| Crystal | Space group | Functional | Result | experiment |
|---|---|---|---|---|
| Li2LaSiN3 | #12 | r2SCAN, of the electrons alone, at long wavelengths | index of refraction 2.229; birefringence Δn 0.355 | - |
| SrPdCl6 | #166 | r2SCAN+rVV10 | V/N 25 A^3/atom | - |
| 4Hb-TaS2 | - | r2SCAN+rVV10, from the Fermi surface | mean plasma frequency 3.52 eV | - |
| CdGeO3 ilmenite | #148 | DFT-r2SCAN | net spin moment 0.0 μB per atom | - |
| MgS | Cmmm | r2SCAN+rVV10 | E_form -1.6 eV per atom | MgS (Fm-3m): formation enthalpy = -84.39 kcal/mol (298 K) |
| NaBi3O4Cl2 | #38 | r2SCAN+rVV10 | minimum optical phonon frequency at q = 0 79 cm-1; maximum phonon frequency ω_max at Γ (with NAC) 588 cm-1 | - |
| YTl2O | #129 | r2SCAN+rVV10 | V/N 22 A^3/atom | - |
| NaI | #216 | r2SCAN+rVV10 | static relative permittivity 4 | NaI (NaCl type, Fm-3m): static permittivity = 7.28 |